Computed values

Compound & Space group & Case & Method & Result \\
\hline
CsCl-type AuMg & - & - & DFT-PBEsol & E_f -0.61 eV/atom \\
Ge2SnSiO8 & P1 & 1 + 1 superlattice & DFT (r2SCAN) & conduction-band effective mass 0.52 m_e \\